DFT results

trigonal NiPd (P-3m1) by DFT-LDA → magnetic moment 0.5 μB per atom
PdCo7 (Fmmm) by vdW-DF-cx → magnetic moment 1.5 μB per atom
orthorhombic Eu3CeO4 (Amm2), P = 15 GPa by HSE06 hybrid DFT → magnetic moment 2.9 μB per atom
Co2AgCu2 (R-3m), +1.2% biaxial strain in the (0001) plane by PW91 → magnetic moment 0.7 μB per atom
tetragonal EuPd2Sn2 (P4/nmm), -1.5% isotropic strain within the (100) plane by GGA-PBEsol → magnetic moment 1.4 μB per atom
cubic VPt3 (Pm-3m), using the FePt3 cell parameters by DFT-LDA → magnetic moment 0.3 μB per atom; vs expt.: unstrained VPt3 (Cu3Au type, Pm-3m): saturation moment per atom = 0.0253 μB (atomically ordered)
tetragonal Mg2CdFeO4 (P4/mmm), P = 7.5 GPa by GGA-PBE → magnetic moment 0.4 μB per atom
tetragonal MnFeNi6 (P4/mmm), -1.2% isotropic strain within the (110) plane by GGA-PBE → magnetic moment 1.3 μB per atom
Co2As (P4/nmm) by GGA-PBEsol → magnetic moment 0.2 μB per atom
rhombohedral Co2OS (R3m) by SCAN → magnetic moment 0.0 μB per atom
hexagonal MoReTe4 (P-6m2), P = 1.5 GPa by DFT-LDA → magnetic moment 0.0 μB per atom
monoclinic Mn9CdZn2O16 (C2) by PBE+U → magnetic moment 0.2 μB per atom
MgCu2-type ZrFe2, -2.25% [110] uniaxial strain by GGA-PBE → magnetic moment 1.0 μB per atom; vs expt.: unstrained ZrFe2 (C15, Fd-3m): saturation moment per atom = 1.07 μB (4.2 K)
trigonal YbMn2Sb2 (P-3m1) by GGA-PBEsol (remark: 4f moments left out) → magnetic moment 0.0 μB per atom
cubic Cu3Sn4O12 (Im-3) by GGA-PBEsol → magnetic moment 0.1 μB per atom
orthorhombic CuFeSeTe (Pmm2) by rev-vdW-DF2 → magnetic moment 0.0 μB per atom